| formula | space group | case | method | result | experimental value |
|---|---|---|---|---|---|
| Ti2Ni21B6 | Fm-3m | (110)-oriented surface, no spin | r2SCAN | surface energy 2.7 J/m2 | - |
| orthorhombic yttrium manganite | Pnma | - | r2SCAN | magnetic moment 0.0 μB/atom | YMnO3 (hexagonal, P63cm): saturation moment per atom = 0.04 μB (in a saturating field, average per Mn over oxygen-deficient strained film on Al2O3 with coexisting ferromagnetic and antiferromagnetic regions, SQUID magnetometry) |
| Sc3Sb2 | P4/nmm | wavelength: 633, thickness: 10 | r2SCAN+rVV10 | least plasma energy over polarisations 1.40 eV; ratio of the second-greatest to the greatest of the three principal plasma energies 1; reflectance at 633 nm 38 %; plasmonic quality −ε1/ε2 at 633 nm 0.00; lightness L* 68; redness a* 1 | - |
| Ti5TaC3 | P-3m1 | - | r2SCAN | volume 13 Å³/atom | - |
| SrGa2Te4 | Cccm | - | HSEsol | formation energy -0.9 eV/atom | - |
| TmVO4 | I41/amd | - | r2SCAN | density 6.14 g/cm³; energy above competing phases -149 meV/atom | - |
| cubic lead titanate | Pm-3m | neutral Pb monovacancy, Pb-rich | r2SCAN | formation energy 4.1 eV | - |
| LN-type zinc metastannate | - | - | r2SCAN+rVV10 | shear modulus 85 GPa; Young's modulus 224 GPa | - |
| Ca7TiN6 | Ibam | - | r2SCAN | volume 16 Å³/atom | - |
| α-gallium phosphate | P3121 | - | r2SCAN | density 3.55 g/cm³; energy above competing phases -60 meV/atom; cohesive energy 5.24 eV/atom | density = 3.567 g/cm³ (trigonal) |
| stannite copper cadmium germanium selenide | - | - | HSE06 | calculated band gap 0.9 eV | band gap = 1.2 eV (α, stannite type) |
| NbNi2B2 | Pmmn | (101)-oriented surface | r2SCAN | work function 4.9 eV | - |
| Sm2Ta3O8S2 | Pnnm | - | r2SCAN | bulk modulus 158 GPa | - |
| MgFe2PdO6 | R3 | - | r2SCAN | shear modulus 85 GPa; Young's modulus 222 GPa | - |
| TiWC2 | R-3m | (10-14) surface | RPA, on RPBE's structures | adsorption energy of CO in the RPA -0.70 eV | - |
| Mg8Al8SbO8N7 | P1 | - | r2SCAN | bulk modulus 138 GPa | - |
| MnCuGa | Imma | - | r2SCAN | largest atomic moment 4.01 μB; magnetisation 0.00 T; size of the spin polarisation at Fermi level 0.00 %; lead of parallel spins over the best other order -103 meV per magnetic atom | - |
| Ag2BeSiS4 | I-4 | - | an optimally tuned hybrid (PBE-based) | tuned share of exact exchange at short range 29.7 %; spread of the Wannier function that it's tuned on 2.05 Å² | - |
| KAu3Sn3 | Pmmn | - | r2SCAN | density 9.61 g/cm³; energy above competing phases -9 meV/atom; cohesive energy 3.26 eV/atom; states at Fermi level 0.35 per eV per atom | - |
| AgCd8In15Br32 | Cm | - | HSEsol | calculated band gap with spin-orbit coupling 2.49 eV; density 4.91 g/cm³; energy above competing phases 29 meV/atom | - |
| Rb2Te3 | Pnma | (101)-oriented surface | r2SCAN+rVV10 | surface energy 0.2 J/m2 | - |
| MgPt5 | Cmmm | interstitial H | r2SCAN | binding energy of one added H atom -0.43 eV; volume that one added H atom takes up 4.6 Å³; change of the cell's net moment with one H atom added 0.00 μB | - |
| NaCuO | I4/mmm | neutral O monovacancy | r2SCAN | change of the net moment by a vacancy 0.00 μB | - |
| α-NaFeO2-type SrHfN2 | - | - | r2SCAN | shear modulus 123 GPa; Young's modulus 297 GPa | - |
| Y3Ge7 | Cmmm | (010) surface | r2SCAN | adsorption energy of whole N2 in r2SCAN -0.65 eV | - |
| Ir | Pm-3m | no spin | r2SCAN | formation energy 0.1 eV/atom | - |
| rock-salt AgF | Fm-3m | no spin | r2SCAN | density 7.07 g/cm³; cohesive energy 3.01 eV/atom; states at Fermi level 0.055 per eV per atom | AgF (Fm-3m): density = 7.076 g/cm³ (293 K), cohesive energy = 571 kJ/mol (heats of formation) |
| HfZr2N2 | Immm | neutral N monovacancy | r2SCAN | change of the net moment by a vacancy 0.00 μB | - |
| La3B2N4 | Immm | (101)-oriented surface | r2SCAN+rVV10 | surface energy 1.5 J/m2 | - |
| BaSeO4 | Pnma | gap: HSE06, wavelength: 589, thickness: 500 | r2SCAN+rVV10 | calculated Kane energy of the transition across the least direct gap 0.08 eV | - |
| hexagonal delafossite silver ferrite | - | (10-10)-oriented surface | r2SCAN+U | adsorption energy of H on an anion -0.57 eV | - |
| Nd3SbO7 | Cmcm | (201)-oriented surface | r2SCAN | surface energy 1.4 J/m2 | - |